Compound  Case  Functional  Spin population summed over all B atoms [electrons]  Spin population summed over all Cr atoms [electrons]  Spin population summed over all N atoms [electrons]
zincblende boron nitride  substitutional Cr on the B site (CrB), net charge -2, spin state S = 5/2, defect symmetry ~Td  r²SCAN on HSE06 geometries  0.79  3.51  0.70